Crystal, System, Method, Remark, ε(0/-1) − E_VBM (orthorhombic Hf0.5Zr0.5O2) [eV]
an O vacancy with added N near the interface of orthorhombic Hf0.5Zr0.5O2(100) on amorphous SiO2, 0.7 Å into the orthorhombic Hf0.5Zr0.5O2 from interface 1, HISS, one site in one model; a metastable level in HSE06; the same calculation in HSE06 missed its lab check, 3.62